formula  space group  system  method  remark  highest optical phonon frequency at Γ [cm^-1]
Sr3Ti2SnO9  P-3m1  -  GGA-PBEsol  without LO-TO splitting  822
orthorhombic NbLi3Se2Te2  Cmm2  -  r²SCAN  without LO-TO splitting  395
Cd2HgZnSe4  Cm  +1.6% biaxial strain in the (001) plane  Stillinger-Weber (force field)  without LO-TO splitting  297
MgAg2SnSe4  P-42m  +3% uniaxial strain along [001]  r²SCAN  without LO-TO splitting  292
rhombohedral ZnCuSr2  R3m  +1.2% strain applied along the [11-20] axis  GGA-PBEsol  without LO-TO splitting  178
rhombohedral Ga3Al5As4Bi4  R3m  -  PET-OMAD-S (machine-learned potential)  without LO-TO splitting  342
orthorhombic B5N3PAs  Imm2  under an applied pressure of 6 GPa  GGA-PBEsol  without LO-TO splitting  1038
rhombohedral CdCaBr2  R-3m  -  GGA-PBEsol  without LO-TO splitting  239
orthorhombic Hg3ZnS3Te  Pmn2_1  -  GGA-PBEsol  without LO-TO splitting  298
tetragonal BiCa4Te2Br  I4/mmm  -  PBEsol+D3  without LO-TO splitting  191
Nb2IrPt5  I4/mmm  -3% uniaxial strain along [100], other dimensions held  GGA-PBEsol  without LO-TO splitting  202
Ni3Sn4  C2/m  +1.2% shear strain between [010] and [100]  GGA-PBEsol  without LO-TO splitting  247
Hg2CdSTe2  Cm  -  r²SCAN  without LO-TO splitting  257
tetragonal GaIn2F5  I4mm  -1% strain applied along the [110] axis  r2SCAN+rVV10  without LO-TO splitting  588
tetragonal Ga2Ti4VTa  I4/mmm  ε_biax = -1% in the (001) plane  r²SCAN  without LO-TO splitting  278
L12 Cu3Pt  -  ε_biax = +1.2% in the (001) plane  GGA-PBEsol  without LO-TO splitting  240